Compound & Symmetry & Theory & Theoretical E_gap [eV] \\
\hline
K3P & P6_3/mmc & HSE06 with spin-orbit coupling & 0.88 \\
GdRuO4 & P-1 & HSE & 1.86 \\